CaCr2As2 [P-3m1] was studied in PET-OMat-S (machine-learned potential) (remark: not the ground state), where its lowest optical-branch frequency at the BZ center (negative for an imaginary mode) equals 102.3 cm-1. Within HSE06, Na2Pd3O4 [Immm, orthorhombic] is found to have a lowest optical-branch frequency at the BZ center (negative for an imaginary mode) of 74.46 cm-1. Within HSE06, CdAlSbSe [R3m, rhombohedral] (-3% biaxial strain in the (0001) plane, other dimensions held) is found to have a lowest optical-branch frequency at the BZ center (negative for an imaginary mode) of 41.48 cm-1. Sc3Pt2 [P-3m1, trigonal] was studied in r2SCAN, where its lowest optical-branch frequency at the BZ center (negative for an imaginary mode) equals 94.87 cm-1. CoP [I41md, tetragonal] was studied in CHGNet 0.3.0 (machine-learned potential) (remark: doubtful: it relaxed to a cell whose proportions differ from the given one's by over 8%), where its lowest optical-branch frequency at the BZ center (negative for an imaginary mode) equals -34.06 cm-1. Within HSE06+D3(BJ), Se [C2/m, monoclinic] is found to have a lowest optical-branch frequency at the BZ center (negative for an imaginary mode) of -75.67 cm-1. Ca2SnGeSe4 [P2/m] was studied in HSE06, where its lowest optical-branch frequency at the BZ center (negative for an imaginary mode) equals -52.62 cm-1. Au3Ag2 [C2/m] (at 8 GPa) was studied in r2SCAN, where its lowest optical-branch frequency at the BZ center (negative for an imaginary mode) equals 68.42 cm-1. La2Pd3 [Immm, orthorhombic] was studied in PBEsol, where its lowest optical-branch frequency at the BZ center (negative for an imaginary mode) equals 53.77 cm-1. Within PET-OMat-S (machine-learned potential), ScZrRuFe [F-43m, cubic] (-0.75% biaxial strain in the (001) plane) is found to have a lowest optical-branch frequency at the BZ center (negative for an imaginary mode) of 177.0 cm-1. ordered W0.125Mo0.875 [I4/mmm, tetragonal] was studied in EAM (force field), where its lowest optical-branch frequency at the BZ center (negative for an imaginary mode) equals 139.7 cm-1. Within r2SCAN, HgMoO4 [C2/c] (+1.6% uniaxial strain along [100]) is found to have a lowest optical-branch frequency at the BZ center (negative for an imaginary mode) of 64.46 cm-1, a relative permittivity εr (electronic contribution, averaged over directions) of 5.056 and a long-wavelength index of refraction (isotropic average) of 2.248. Within PBEsol, Al4NP2As [Pmm2, orthorhombic] is found to have a lowest optical-branch frequency at the BZ center (negative for an imaginary mode) of 88.19 cm-1. SrAu2P [I-4m2, tetragonal] was studied in PBEsol, where its lowest optical-branch frequency at the BZ center (negative for an imaginary mode) equals 62.06 cm-1, its e-ph resistivity at room temperature (I ∥ ab) equals 117.3 μΩ cm, its c-axis resistivity due to electron-phonon scattering at room temperature equals 73.69 μΩ cm, its electron-phonon coupling constant λ equals 1.005 and its electron mean free path at room temperature equals 2.713 nm. Within PBEsol, NaLuS2 [R-3m, rhombohedral] is found to have a lowest optical-branch frequency at the BZ center (negative for an imaginary mode) of 121.5 cm-1, an orientation-averaged phonon thermal conductivity at room temperature of 4.436 W/m-K, a phonon thermal conductivity κph in the plane normal to c at room temperature of 5.558 W/m-K, a lattice thermal conductivity κL along c at room temperature of 2.193 W/m-K and an average κL at room temperature (isotopically pure) of 4.450 W/m-K. Within r2SCAN, InGa5BP7 [R3m, rhombohedral] is found to have a lowest optical-branch frequency at the BZ center (negative for an imaginary mode) of 43.60 cm-1.